First-principles data

We ran HSE06 on a (001)-oriented surface of ZnNiP₄O₁₂ [C2/c] (2 O termination above O, from the bulk band edges) and found that its ionization energy is 10.51 eV.
When a (110)-oriented surface of LiCa₂C₃H [P4/mbm] (Li₂H₂ termination above Ca, from the bulk band edges) is calculated with HSE06, the ionization energy is 2.43 eV.
We ran r2SCAN on a (011)-oriented surface of RbSb₂(PO₄)(SO₄)₂ [P-1] (Rb termination above O, from the bulk band edges) and found that its ionization energy is 6.02 eV.
We ran r²SCAN+rVV10 on a (001)-oriented surface of α-UO₂(OH)₂ (OH termination above O, from the bulk band edges) and found that its ionization energy is 7.34 eV.
When a (100)-oriented surface of K₂CuCl₄·2H₂O [P4₂/mnm] (2 Cl termination above 2 H, from the bulk band edges) is calculated with r2SCAN, the ionization energy is 7.77 eV.
We ran r2SCAN on a (001)-oriented surface of orthorhombic BaNb₂O₆ [C222₁] (a half layer of Ba₂O₂ termination above 3 O, from the bulk band edges) and found that its ionization energy is 5.78 eV.
When the (001) surface of YP3O9 [P21/m] (ending in YO over O and 2 O, from the bulk band edges) is calculated with HSE06, the ionization energy is 8.10 eV.
We ran r2SCAN on a (20-1)-oriented surface of ordered AgAlSe₀.₅S₁.₅ [C2] (S termination above Al, from the bulk band edges) and found that its ionization energy is 6.37 eV.
We ran r²SCAN+U on the (0001) surface of MnTi4(PO4)6 [R-3] (ending in Ti over 3 O, from the bulk band edges) and found that its ionization energy is 7.93 eV.
When a (110)-oriented surface of ordered Cd₀.₅Zn₀.₅SiAs₂ [I-4] (CdSiAs₂ termination above As, from the bulk band edges) is calculated with HSE06, the ionization energy is 5.35 eV.
We ran HSE06 on a (001)-oriented surface of ordered Mg₀.₄Zn₀.₆Se₀.₂S₀.₈ [I-4m2] (a half layer of Zn termination above S, Zn, S and Mg, from the bulk band edges) and found that its ionization energy is 6.61 eV.
We ran HSE06 on a (10-1)-oriented surface of NbS₄ [C2/c] (S termination above 2 S and S, from the bulk band edges) and found that its ionization energy is 5.19 eV.